First-principles data

Nb1 O7 Sr2 Ta1 (Amm2)
functional: r²SCAN
volume: 14 Å³/atom

Ge2 Si1 Ti6 (P-62m)
functional: PET-MAD-S 1.6 (machine-learned potential)
softest optical mode frequency at q = 0 (negative if unstable): 133.7 1/cm

Nb1 Se1 Ta1 (Imma)
functional: HSE03
remark: doubtful: it includes the strain energy of another functional's geometry
energy measured from that of the P4mm ordering with an unlike-pair fraction of 54%: 2.616 meV atom⁻¹

Li1 Lu1 Ni1 Si1 (F-43m)
functional: DFT-LDA
volume: 13 Å³/atom